Simulation summary

| formula | symmetry | case | theory | remark | result |
|---|---|---|---|---|---|
| CaIrInGa2Al | Pmma | (0 0 1) surface, 7.1 Å film | r2SCAN meta-GGA | - | specific surface energy 1.09 J/m^2 |
| RaMoF6 | R-3m | - | r2SCAN meta-GGA | doubtful: the cells may differ in a second way, such as a distortion that only some of them made, so their differences needn't come from the stated change | calculated largest gap near E_F 3.749 eV; calculated E_gap (HOMO-LUMO) 0.000 eV |
| Sn3S3Se2Te | Cm | atomically thin sheet, 2 layers | HSE06+D3 | - | cleavage energy E_cl 0.23 J/m^2 |
| Zn6SeTe5 | Pmm2 | Al_Zn center (site 1 of 4), 1 in 12 | r2SCAN meta-GGA | - | calculated largest gap near E_F 1.358 eV; calculated E_gap (HOMO-LUMO) 0.000 eV |